Calculated properties

crystal & space group & case & method & result \\
\hline
Pt6Ge3Si & C2/m & Au substituting for Pt (next to 3 Ge, 5 Pt and 2 Si), 1 in 18 & OFR2 & DOS within ~0.4 eV of E$_F$ 0.344 states/eV per atom \\
Fe$_6$Co$_4$PdNi & P4mm & Mn$_\text{Fe}$ defect (site 6 of 6), doped with 8.33% manganese & v2-sregTM & DOS within ~0.4 eV of E$_F$ 0.758 states/eV per atom; spin polarization near the Fermi level -59.84 %; total spin moment m$_s$ of the cell 50.23 Bohr magnetons; largest atomic spin magnetic moment 3.084 Bohr magnetons \\
Nb2CoSi2 & C2/m & - & r2SCAN+rVV10 & DOS within ~0.4 eV of E$_F$ 0.518 states/eV per atom \\
SrInBi$_2$ & P4/mmm & - & LDA & DOS within ~0.4 eV of E$_F$ 0.489 states/eV per atom \\
ScZr$_3$Pd$_{12}$ & P4/mmm & In$_\text{Pd}$ defect (site 4 of 5), 1 out of 24 & r2SCAN+rVV10 & DOS within ~0.4 eV of E$_F$ 0.420 states/eV per atom \\
Pd$_6$Au$_5$Al & Immm & v$_\text{Pd}^{×}$ defect (next to 1 Al, 7 Au and 5 Pd), periodic cell with 24 atoms & optPBE-vdW & DOS within ~0.4 eV of E$_F$ 0.401 states/eV per atom \\
Pt$_3$PdTe$_8$ & C2/m & P$_\text{Te}$ defect (site 1 of 3), 1 out of 24 & SG4 & DOS within ~0.4 eV of E$_F$ 0.401 states/eV per atom \\
CaMg$_2$Au$_2$ & I4/mmm & Li$_\text{Mg}$ defect, 1 out of 10 & GGA-PBEsol & DOS within ~0.4 eV of E$_F$ 0.431 states/eV per atom \\